{"compound": "(113)-oriented NiPd2CuAu4 surface", "space_group": "P4/mmm", "method": "PBEsol", "work function [eV]": 5.2}
{"compound": "AcZr5Ga3", "space_group": "P6/mmm", "method": "r2SCAN", "calculated VBM–CBM gap [eV]": 0.0}
{"compound": "Ba5TeS4", "space_group": "P63/mmc", "method": "HSE06", "calculated smallest direct gap [eV]": 2.48}
{"compound": "Cr3Mo2O12", "space_group": "Cm", "method": "r2SCAN+U", "incompressibility [GPa]": 127}
{"compound": "MnFeAl3Si", "space_group": "P42/mnm", "system": "spin-unpolarized", "method": "r2SCAN", "incompressibility [GPa]": 175}
{"compound": "(10-12)-oriented MgTi2Se3 surface", "space_group": "P63/mmc", "method": "r2SCAN", "remark": "perhaps lowered by a distortion", "surface energy [J/m²]": 0.7}
{"compound": "YBi2CuO6", "space_group": "Pbca", "system": "spin-unpolarized", "method": "r2SCAN+rVV10", "density ρ [g/cm3]": 7.74, "cohesive energy of the solid [eV/atom]": 4.86}
{"compound": "AsTeF", "space_group": "P-1", "method": "r2SCAN+rVV10", "density ρ [g/cm3]": 5.15, "energy above the lowest-energy combination of other phases [meV per atom]": 16, "cohesive energy of the solid [eV/atom]": 3.16}
{"compound": "CoGaNbO6", "space_group": "P2/c", "method": "r2SCAN+U", "density ρ [g/cm3]": 5.53, "energy above the lowest-energy combination of other phases [meV per atom]": 70}
{"compound": "Fe9F31", "space_group": "Amm2", "method": "r2SCAN+U", "density ρ [g/cm3]": 3.24, "energy above the lowest-energy combination of other phases [meV per atom]": 7}
{"compound": "La2CuNiO5", "space_group": "C2/c", "method": "r2SCAN+U", "modulus of elasticity in shear [GPa]": 41, "E-modulus [GPa]": 110}
{"compound": "MoGa2Si", "space_group": "P4/nmm", "method": "r2SCAN", "cell volume per atom [Å³/atom]": 17}
{"compound": "KP3I4", "space_group": "P-1", "method": "r2SCAN+rVV10", "net magnetic moment μ [μ_B/atom]": 0.0}
{"compound": "NiGeRuO5", "space_group": "P-1", "method": "r2SCAN+U", "remark": "the magnetic order is undecided", "net magnetic moment μ [μ_B/atom]": 0.3}
{"compound": "Mg2VO4", "space_group": "P21/m", "method": "r2SCAN", "E_form [eV/atom]": -2.8}
{"compound": "ScInSb2", "space_group": "P2/m", "method": "r2SCAN+rVV10", "E_form [eV/atom]": -0.4}
{"compound": "AlGe5", "space_group": "Pmma", "method": "r2SCAN", "E_form [eV/atom]": 0.0}
{"compound": "Bi3NiO6", "space_group": "P21/c", "method": "r2SCAN+U+rVV10", "net magnetic moment μ [μ_B/atom]": 0.1}
{"compound": "Mo5NiP2", "space_group": "P1", "system": "spin-unpolarized", "method": "r2SCAN+rVV10", "cell volume per atom [Å³/atom]": 14}
{"compound": "CuHfSnO5", "space_group": "Cmc21", "method": "r2SCAN+rVV10", "calculated smallest direct gap [eV]": 1.02}
{"compound": "(100)-oriented Zn2SnSb2 surface", "space_group": "C2/m", "method": "r2SCAN+rVV10", "surface energy [J/m²]": 0.6}
{"compound": "FePd3Si2", "space_group": "P21/m", "method": "r2SCAN", "calculated VBM–CBM gap [eV]": 0.0}
{"compound": "AgGeSiTe4", "space_group": "P2/c", "method": "r2SCAN+rVV10", "calculated smallest direct gap [eV]": 0.38}
{"compound": "YNi2", "space_group": "P63/mmc", "method": "r2SCAN", "net magnetic moment μ [μ_B/atom]": 0.0}